Computed values

1. OH-terminated amorphous SiO$_{2}$ (4.1 OH nm⁻²), band of the Si-O stretch of OH bonded to Si (mixed with the motion of the slab's own bonds; the lower in wavenumber of 2 such; 3 modes per cell), 1.5 nm² cell: r2SCAN+rVV10 (remark: not checked against measurements; one small patch, and a learned potential made the glass) out-of-plane IR intensity per cell 50 km/mol